DFT results

Within DFT-r2SCAN, Sr2Au4Sn3Sb (P-4m2) is found to have an unscreened free-electron (Drude) plasma energy of 4.41 eV, a minimum unscreened ħω_p over polarizations of 3.31 eV, an energy of the lowest-lying plasmon of 11.65 eV, a −ε′/ε″ (633 nm) of 0.36, a solar absorptance of an opaque sample of 38 % and a visible transmittance T_vis at a film thickness of 10 nm of 35 %.

Within r2SCAN+SOC, Ti2Co6C (Fm-3m, #225) is found to have a magnetic polarization J (spin only) of 0.25 T.